First-principles data

* Sr4Bi2O (#11), neutral point defect V_Sr (site 2 of 3), 28-atom cell, from the pure elements: hybrid DFT (HSE06) energy of formation 3.42 eV
* InGaAlAs3 (#5), neutral point defect V_Al (site 2 of 2), 36-atom cell, from the pure elements: MACE-MPA-0 (machine-learned potential) energy of formation 2.50 eV
* Sr3Ga3Si2SbO14 (#150), point defect Pb_Ga, 1 in 6: AM05 (remark: doubtful: it includes the strain energy of another functional's geometry) substitutional energy 3.88 eV
* HfTiPt2Se8 (#5), isolated sheet, 1 layer: HISS (remark: doubtful: the result may have an error that comes from the set-up or the analysis) ionization potential (IP) 6.14 eV
* YGeS (I4/mmm), (100) surface, 7.5 Å film: DFT (r2SCAN) specific surface energy 1.07 J m⁻²
* Pd2NiSn4 (#166), point defect Sb_Sn (7-fold site), 1 in 16: r2SCAN+SOC substitutional energy 0.18 eV
* RaCaScSbO6 (F-43m): DFT (r2SCAN) (remark: doubtful: the cell and its end members may not have kept one structure) Ra2ScSbO6–Ca2ScSbO6 mixing energy (Fm-3m endmembers as reference) 25.34 meV per atom
* Ta7Mo (P2/m), Nb substituting for Ta (site 2 of 4), 1 in 28: DFT-PBEsol substitutional energy 0.01 eV
* SrScSn (P4/nmm), (100) surface, 9.5 Å film: hybrid DFT (HSE06) ionization potential (IP) 3.04 eV
* TaAl (#141), (101) surface, 10.7 Å film: DFT-PBEsol workfunction 4.36 eV
* half-Heusler TiPtGe (F-43m), Mg substituting for Pt, 1 in 8: r2SCAN+D3(BJ)-ATM M_tot per cell 2 Bohr magnetons, max. atomic spin moment m_s 0.481 Bohr magnetons
* Ni2AgIn2, (11-20) slab, about 9 Å thick, with Au for the outermost Ag: DFT-PBEsol workfunction 4.50 eV
* GdScO3 (Pnma): DFT (r2SCAN) max. atomic spin moment m_s 6.754 Bohr magnetons
* Zr5AlC2 (P-6m2): vdW-DF2 D(E) averaged from about 0.4 eV below to about 0.4 eV above E_F 0.595 states/eV per atom
* LaRuFeSi2 (I-4m2), Y substituting for La, 1 in 5: DFT-PBEsol substitutional energy -0.13 eV
* LiGdO2 (#62), (001) surface, 7.9 Å film: DFT-PBEsol net magnetic moment μ 1.75 Bohr magnetons per atom
* GaAl3N3P (#8), neutral point defect V_N (site 6 of 6), 32-atom cell, from the pure elements: r2SCAN+D4 energy of formation 5.35 eV
* HfIrRh2 (P4/mmm), neutral O interstitial, 32-atom cell, from the pure elements: DFT-PBEsol energy of formation -0.49 eV
* ZrNbCAs (#164), neutral point defect V_As, 32-atom cell: DFT-PBEsol D(E) averaged from about 0.4 eV below to about 0.4 eV above E_F 0.312 states/eV per atom
* Nb2Se (#129), isolated sheet, 2 layers: r2SCAN-L D(E) averaged from about 0.2 eV below to about 0.2 eV above E_F 0.625 states/eV per atom
* wolframite-type magnesium molybdate, point defect In_Mo, 1 in 4: DFT (LDA) M_tot per cell 3 Bohr magnetons, max. atomic spin moment m_s 0.583 Bohr magnetons
* CsCo2P2 (#139), (101) surface, 14.1 Å film: DFT-PBEsol mean nearest-neighbour (NN) spacing 2.404 Å, separation of the film's two opposite outermost atomic planes 13.03 Å, smallest interatomic separation 2.094 Å
* WPt5Zn4 (P4/mmm): hybrid DFT (HSE06) (remark: doubtful: it includes the strain energy of another functional's geometry) formation enthalpy -0.61 eV atom⁻¹
* damiaoite (PtIn2), point defect Ga_In, 2.5% Ga: DFT-PBEsol D(E) averaged from about 0.4 eV below to about 0.4 eV above E_F 0.389 states/eV per atom
* V5Al4 (#139), (110) surface, 18.4 Å film: hybrid DFT (HSE06) workfunction 4.67 eV
* brucite-type H2CoO2: rMGGAC calculated energy gap 0.00 eV
* GaAl2BP4 (#156), (11-20) surface, 5.5 Å film: DFT-PBEsol electron affinity 4.91 eV
* Zr3CoRh2Cu3Si6 (#22): MACE-MPA-0 (machine-learned potential) transverse wave speed c_T in a polycrystalline solid 3.319 km s⁻¹, elastic-constant Debye temperature T_D 452.1 K
* stannite silver zinc tin sulfide, point defect Cd_Ag, 1 in 8: DFT-PBEsol substitutional energy -0.37 eV
* SrCaLa2Ag2Te6 (Pm): TM harmonic average of the effective mass of holes over crystal directions 0.408 m0
* NbCo2Al3 (P4/mmm), (110) surface, 8.0 Å film: MS-PBEl (remark: doubtful: it includes the strain energy of another functional's geometry) specific surface energy 2.28 J m⁻²
* Co2PtCu4Al3 (#156), point defect Zn_Cu (site 4 of 4), 1 in 12: DFT (r2SCAN) substitutional energy -0.33 eV